DFT results

Task: estimate the HISS result for Mg4Pd5Bi4 (R3m).
Answer: density of states N(E) averaged over approximately E_F ± 0.4 eV 0.288 states/eV per atom

Task: estimate the optB88-vdW result for a neutral palladium-on-platinum antisite defect (site 4 of 5) in Pt-Pd-Ga compound Pt12Pd3Ga (P4/mmm) (32-atom supercell).
Answer: density of states N(E) averaged over approximately E_F ± 0.4 eV 1.269 states/eV per atom

Task: estimate the r2SCAN+rVV10+SOC result for a bismuth-for-antimony substitution (10-fold site) in nickel antimonide Ni5Sb2 (P-1) (sublattice concentration 1/8).
Answer: density of states N(E) averaged over approximately E_F ± 0.4 eV 0.741 states/eV per atom

Task: estimate the HSE06 result for a tin-for-indium substitution (site 3 of 4) in Pt-In compound PtIn5 (C2/m) (sublattice concentration 1/20).
Answer: density of states N(E) averaged over approximately E_F ± 0.4 eV 0.229 states/eV per atom

Task: estimate the WC result for a lithium-for-magnesium substitution in Mg-Rh-Zn compound MgRhZn (I4mm) (sublattice concentration 1/9).
Answer: density of states N(E) averaged over approximately E_F ± 0.4 eV 0.293 states/eV per atom

Task: estimate the OFR2 result for a neutral tungsten vacancy (site 1 of 4) in tantalum tungsten molybdenum nitride TaW4MoN6 (P3m1) (48-atom supercell).
Answer: density of states N(E) averaged over approximately E_F ± 0.4 eV 0.564 states/eV per atom

Q: What does HSE06 give for a strontium-for-yttrium substitution (site 1 of 2) in Y6PAs5 (C2/m) (sublattice concentration 1/18)?
A: The density of states N(E) averaged over approximately E_F ± 0.4 eV is 0.113 states/eV per atom.

Task: estimate the BEEF-vdW result for a phosphorus-for-arsenic substitution in Sb4AsTe7 (P-3m1) (sublattice concentration 1/4).
Answer: density of states N(E) averaged over approximately E_F ± 0.4 eV 0.371 states/eV per atom

Q: What does HSE06 give for a neutral silicon vacancy in iron silicide Fe13Si3 (Pm-3m) (32-atom supercell)?
A: The density of states N(E) averaged over approximately E_F ± 0.4 eV is 0.349 states/eV per atom, the degree of spin polarisation around E_F is -31.68 %, the net spin magnetization integrated over the cell is 69.46 μ_B and the largest local spin magnetic moment μ_spin is 3.047 μ_B.

Q: What does r2SCAN+SOC give for the hafnium aluminum carbide HfAlC2 (P4/mmm)?
A: The density of states N(E) averaged over approximately E_F ± 0.4 eV is 0.509 states/eV per atom.

Task: estimate the r2SCAN+rVV10 result for a cadmium-for-indium substitution in barium indium gallium germanide Ba2InGa3Ge4 (P-4m2) (sublattice concentration 1/4).
Answer: density of states N(E) averaged over approximately E_F ± 0.4 eV 0.291 states/eV per atom

Q: What does r²SCAN give for the Hf-Ta-Cr compound HfTaCr (Imma)?
A: The density of states N(E) averaged over approximately E_F ± 0.4 eV is 0.953 states/eV per atom.

Task: estimate the HSE06 result for the V-Rh compound V8Rh (I4/mmm).
Answer: density of states N(E) averaged over approximately E_F ± 0.4 eV 0.864 states/eV per atom

Q: What does r²SCAN give for an iridium-for-ruthenium substitution (site 1 of 2) in Hf-Ru compound Hf5Ru3 (P4/mmm) (sublattice concentration 1/12)?
A: The density of states N(E) averaged over approximately E_F ± 0.4 eV is 0.663 states/eV per atom.

Task: estimate the r2SCAN+SOC result for the Ba-Al compound Ba7Al10 (R-3m).
Answer: density of states N(E) averaged over approximately E_F ± 0.4 eV 0.429 states/eV per atom

Q: What does r2SCAN+rVV10 give for a neutral carbon interstitial defect in Mg-La-Sn compound MgLaSn (P4/nmm) (24-atom supercell)?
A: The density of states N(E) averaged over approximately E_F ± 0.4 eV is 0.559 states/eV per atom.

Task: estimate the HSE06 result for the Zr-Pt-Pd-In compound ZrPtPdIn (F-43m).
Answer: density of states N(E) averaged over approximately E_F ± 0.4 eV 0.457 states/eV per atom

Q: What does r²SCAN give for Ga8Mn4MoTa11C8 (P3m1)?
A: The density of states N(E) averaged over approximately E_F ± 0.4 eV is 0.338 states/eV per atom, the degree of spin polarisation around E_F is -18.71 % and the largest local spin magnetic moment μ_spin is 3.025 μ_B.

Task: estimate the r2SCAN+SOC result for an arsenic-for-selenium substitution (site 1 of 4) in tin platinum selenide SnPt3Se8 (P-3m1) (sublattice concentration 1/32).
Answer: density of states N(E) averaged over approximately E_F ± 0.4 eV 0.144 states/eV per atom

Q: What does LDA give for the Zr-Ir compound ZrIr5 (P2/m)?
A: The density of states N(E) averaged over approximately E_F ± 0.4 eV is 0.856 states/eV per atom.

Task: estimate the PBEsol result for a neutral Ca interstitial in CaMgCu2P2 (P-3m1) (24-atom cell).
Answer: density of states N(E) averaged over approximately E_F ± 0.4 eV 0.254 states/eV per atom

Q: What does PBEsol give for a neutral gold vacancy (4-fold site) in Sr-Au-Zn-Sn compound Sr2Au3Zn4Sn (P-4m2) (30-atom supercell)?
A: The density of states N(E) averaged over approximately E_F ± 0.4 eV is 0.437 states/eV per atom.

Q: What does r²SCAN give for a zirconium-for-vanadium substitution in chromium vanadium sulfide CrV2S4 (P-1) (sublattice concentration 1/8) (remark: doubtful)?
A: The density of states N(E) averaged over approximately E_F ± 0.4 eV is 0.364 states/eV per atom, the degree of spin polarisation around E_F is 0.80 %, the net spin magnetization integrated over the cell is 4.649 μ_B and the largest local spin magnetic moment μ_spin is 2.871 μ_B.

Task: estimate the BEEF-vdW result for an antimony-for-phosphorus substitution (6-fold site) in magnesium vanadium phosphide MgV6P4 (P-6m2) (sublattice concentration 1/12).
Answer: density of states N(E) averaged over approximately E_F ± 0.4 eV 0.843 states/eV per atom

Q: What does optB88-vdW give for a magnesium-for-indium substitution in indium tin antimonide InSnSb (P3m1) (sublattice concentration 1/9)?
A: The density of states N(E) averaged over approximately E_F ± 0.4 eV is 0.437 states/eV per atom.

Q: What does r2SCAN+rVV10 give for the lanthanum palladium gallium germanide LaPd2GaGe (P4/nmm)?
A: The density of states N(E) averaged over approximately E_F ± 0.4 eV is 0.632 states/eV per atom.

Q: What does HSE06 give for the Ca-La-Y-Ru compound CaLaY2Ru (P4/mmm)?
A: The density of states N(E) averaged over approximately E_F ± 0.4 eV is 0.802 states/eV per atom.

Task: estimate the r²SCAN result for a sulfur-for-carbon substitution (6-fold site) in VNb2CN2 (P3m1) (sublattice concentration 1/8).
Answer: density of states N(E) averaged over approximately E_F ± 0.4 eV 0.405 states/eV per atom

Q: What does HSE06 give for a neutral native selenium interstitial in Pt4SSe5Te2 (P1) (24-atom supercell)?
A: The density of states N(E) averaged over approximately E_F ± 0.4 eV is 0.185 states/eV per atom.

Task: estimate the HSEsol result for an iron-for-manganese substitution in barium manganese rhodium phosphide BaMnRhP2 (I-4m2) (sublattice concentration 1/5).
Answer: density of states N(E) averaged over approximately E_F ± 0.4 eV 0.297 states/eV per atom

Q: What does MS-B86bl give for a neutral gallium vacancy (6-fold site) in indium gallium selenide In3Ga3Se8 (R-3m) (28-atom supercell)?
A: The density of states N(E) averaged over approximately E_F ± 0.4 eV is 0.107 states/eV per atom.

Task: estimate the PBEsol result for a neutral copper vacancy (next to 8 Ag and 4 Cu) in Ag-Cu compound Ag5Cu3 (Cm) (32-atom supercell).
Answer: density of states N(E) averaged over approximately E_F ± 0.4 eV 0.288 states/eV per atom